First-principles data

Calculations on LaY5O9 (Cm, monoclinic) with PBE yield a mean atomic volume of 14 A^3/atom. With PBE, we obtain for ordered Na0.5Li0.5Ta0.5Nb0.5O3 (R3, rhombohedral) (-0.5% strain applied along the [1-100] axis) a unit-cell parameter a of 5.370 Å, a cell length c of 13.95 Å, a mass per unit volume of 5.697 g/cm³, a mean nearest-neighbor separation of 1.979 Å, a shortest bond length from O to its first coordination sphere of 1.897 Å and a longest O–X distance (X = first-shell neighbor) of 2.319 Å. Calculations on PbSnMgS3 (I4mm) with PET-OMAD-S (machine-learned potential) yield a mean atomic volume of 23 A^3/atom. Calculations on Al3InAs4 (P-43m) (+0.5% uniaxial strain along [110]) with PBE yield a mass per unit volume of 4.122 g/cm³, a mean nearest-neighbor separation of 2.512 Å, a shortest bond length from Al to its first coordination sphere of 2.495 Å, a longest Al–X distance (X = first-shell neighbor) of 2.499 Å and a strain averaged over the two transverse directions of -0.123 %. With PBE, we obtain for Fe3Co3Ga2C (P4mm, tetragonal) ((001) in-plane biaxial strain of +0.5%) a net magnetization of 0.8 μ_B/atom. Calculations on ordered Si0.5Ge0.5 (P-6m2, hexagonal) with PET-OMAD-S (machine-learned potential) yield a c44 of 40.02 GPa, a νH of 0.245, a Vickers hardness HV from an empirical formula of 6.986 GPa, a polycrystalline longitudinal sound velocity of 5.896 km/s, a polycrystalline shear wave velocity of 3.426 km/s and a Debye temperature from elastic constants of 408.8 K. With PBE, we obtain for Lu2Co3Si5 (Ibam, orthorhombic) a density of electronic states g(E) within roughly 0.4 eV on either side of the Fermi level of 0.494 states/eV per atom, a DOS spin polarization near EF of 1.11 % and a maximum local spin moment of 0.240 Bohr magnetons. Calculations on ordered Sn0.5Ge0.5Bi2Se4 (C2/m, monoclinic) with PBE0 (remark: doubtful: the step to a band edge, which was taken from another method's bands, may not hold here) yield a computed Eg of 1.2 eV. Calculations on a sheet of Sb2O2ClBr (+1.2% uniaxial strain in its plane, at right angles to a shortest lattice vector) with LDA yield a CBM depth below vacuum of 5.5 eV. With r²SCAN, we obtain for AgNi (P4/mmm, tetragonal) (+1.2% strain applied along the [001] axis) a density of electronic states g(E) within roughly 0.2 eV on either side of the Fermi level of 1.004 states/eV per atom, an average Fermi velocity of 3.565 10⁵ m/s, a DOS spin polarization near EF of -66.63 % and a maximum local spin moment of 0.422 Bohr magnetons. Calculations on Hg2MgTe3 (Imm2, orthorhombic) with PET-OMat-S (machine-learned potential) yield a Voigt–Reuss–Hill shear modulus of 13.13 GPa and a VRH Young's modulus of 34.70 GPa. With PBEsol, we obtain for RuCoAl2 (Fm-3m, cubic) a mass per unit volume of 7.235 g/cm³, a mean nearest-neighbor separation of 2.517 Å, a unit-cell parameter a of 5.813 Å and a mean distance between the cobalt site and the 8 closest atoms of 2.517 Å. With PBE, we obtain for Ba2CuMn2As4 (Ibam) a net magnetization of 0.0 μ_B/atom. With vdW-DF-cx, we obtain for Be5Sc (P6/mmm) a ΔEf of -0.2 eV per atom. Calculations on magnesite (magnesium carbonate) (R-3c, rhombohedral) with PBE yield a hole conductivity effective mass (directional harmonic mean) of 3.299 mₑ. Calculations on BAlN2 (P3m1) with GW (G₀W₀@LDA) yield a computed Eg of 5.7 eV. Calculations on PdSb (palladium antimonide) (P63/mmc, hexagonal) (hexagonal wurtzite as starting point) with PET-OMat-S (machine-learned potential) yield a mean atomic volume of 25 A^3/atom. With GFN1-xTB (tight binding), we obtain for ordered W0.5Mo0.5Se2 (P-6m2, hexagonal) ((0001) in-plane biaxial strain of +1%) (remark: doubtful: it relaxed to a cell whose proportions differ from the given one's by over 8%) a mean atomic volume of 20 A^3/atom. Calculations on SrAlSn (P63/mmc, hexagonal) (with the lattice vectors of SrGaSn) with r²SCAN yield a density of electronic states g(E) within roughly 0.4 eV on either side of the Fermi level of 0.233 states/eV per atom. With r²SCAN, we obtain for Lu2TaNbO8 (Immm) a mean atomic volume of 13 A^3/atom. In the lab, Co (phase not stated) shows a saturation moment per atom of 1.72 μB (at absolute zero). Calculations on dhcp cobalt with vdW-DF-cx yield a net magnetization of 1.6 μ_B/atom. Calculations on Mn2RuCoGe2 (P-6m2, hexagonal) with PET-OMat-S (machine-learned potential) yield a lowest Γ-point phonon frequency excluding acoustic modes (imaginary reported as negative) of 36.58 cm-1. Calculations on FeCoPt2 (I-4m2, tetragonal) with PBE yield a mean atomic volume of 14 A^3/atom. Calculations on ordered Zr0.25Ti0.75O2 (Cm, monoclinic) ((100) in-plane biaxial strain of +2.4%) with rigid-ion Morse (force field) yield an E_strained − E_unstrained of 11.25 meV per atom and an average in-plane stress (tensile positive) of 5.705 GPa. With PBEsol, we obtain for Sr2CaF6 (Immm, orthorhombic) (under 5 GPa pressure) a static dielectric constant of 7. Measurements on La2O3 (C-form, Ia-3) find an optical gap of 5.6 eV (film, onset of strong absorption, UV absorption edge). Calculations on hexagonal lanthanum oxide (P-3m1, trigonal) (-1% strain applied along the [0001] axis) with HSE06@PBE yield a computed direct band gap of 5.882 eV. With LDA, we obtain for Cu6TeSe5 (P3m1, trigonal) ((0001) in-plane biaxial strain of +1%) a density of electronic states g(E) within roughly 0.4 eV on either side of the Fermi level of 0.362 states/eV per atom. Calculations on CsPbBr2Cl (P4/mmm) (-0.8% biaxial strain in the (100) plane) with r²SCAN yield a hole conductivity effective mass (directional harmonic mean) of 0.181 mₑ, an E_strained − E_unstrained of 1.140 meV per atom and an average in-plane stress (tensile positive) of -0.497 GPa. Calculations on SnF2 (stannous fluoride) (P41212, tetragonal) (initial structure: P41212) with LDA yield a computed direct band gap of 3.713 eV. With SevenNet-0 (machine-learned potential), we obtain for BiAl3O6 (R3, rhombohedral) a c44 of 70.85 GPa, a νH of 0.276, a polycrystalline longitudinal sound velocity of 6.561 km/s, a polycrystalline shear wave velocity of 3.649 km/s and a Debye temperature from elastic constants of 558.5 K. With rev-vdW-DF2, we obtain for ordered GeS0.5Se0.5 (Pmn21, orthorhombic) a ΔEf of -0.3 eV per atom. Calculations on Cu2CN2 (I4/mmm, tetragonal) ((100) in-plane biaxial strain of -2.25%) with r²SCAN yield a mean atomic volume of 12 A^3/atom.